According to PBE, a sheet of Ta2Sn2Se7S (remark: doubtful: it includes the strain energy of another functional's geometry) has an E_mix (reference: TaSnS4 and TaSnSe4 sheets of the same type) of -4.628 meV/atom.